At the LDA level, Pb3STeSe (No. 12) (biaxially strained by +2.4% in the (100) plane, cell otherwise fixed) shows an effective mass of electrons of 0.13 m_e.

At the HSE06 level, Ti4Nb4Mo4CoCu3 (P-43m) shows a calculated bandgap energy of 0.00 eV.